Simulation summary

TiMg4Sc5 (space group P4/mmm, tetragonal) by r²SCAN → states at the Fermi level 0.78 per eV per atom
NiFe3Zr2 (space group R-3m, rhombohedral) by r²SCAN → nearest neighbours (Fe–Fe) 2.47 Å, nearest neighbours (Fe–Ni) 2.51 Å, nearest neighbours (Zr–Ni) 2.90 Å
SnY3S2 (space group Immm, orthorhombic) by r²SCAN → interband ε2 (0.5 eV) 13, interband ε2 (0.75 eV) 9.0, interband ε2 (1 eV) 8.6, interband ε2 (1.25 eV) 6.9, interband ε2 (1.5 eV) 7.7, interband ε2 (2 eV) 8.6
AlAg6Mg8 (space group R-3, rhombohedral) by r²SCAN → states at the Fermi level per eV per atom of its element (Ag 4d) 0.028, states at the Fermi level per eV per atom of its element (Al 3p) 0.66
TaZr2Se6 (space group C2/m, monoclinic) by r2SCAN+rVV10 → shear modulus 19.4 GPa, Young's modulus 49.4 GPa, Poisson ratio 0.27, density 6.21 g/cm³, hydrostatic bulk modulus 30.4 GPa, universal anisotropy index 7.4
Pt3Cu2Zn (space group P-3m1) by r²SCAN → states at the Fermi level 0.29 per eV per atom
CrSc2Rb3S6 (space group C2/m, monoclinic) by r²SCAN → electron effective mass 3.40 m_e
orthorhombic niobium oxyphosphate by r²SCAN → electrons per atom (filled shells, Nb 4d) 2.5, band centre from the valence band top (filled shells, Nb 4d) -4.18 eV, electrons per atom (filled shells, P 3p) 1.0, band centre from the valence band top (filled shells, P 3p) -5.35 eV, electrons per atom (filled shells, O 2p) 4.9, band centre from the valence band top (filled shells, O 2p) -2.89 eV
Sc2MgNi3 (space group P4/mmm) by r²SCAN → states at the Fermi level 0.58 per eV per atom
AlZn2Zr2 (space group Cmmm, orthorhombic) by r²SCAN → volume 17.8 Å³/atom
CdO (space group P63mc) by r²SCAN → r2SCAN gap without the coupling 0.10 eV [measured: CdO (Fm-3m): optical gap = 2.5 eV]
NpRb12O7 (space group R-3, rhombohedral) by r2SCAN+rVV10 → sizes of spin moments (with spin-orbit coupling, Np) 0.96 μB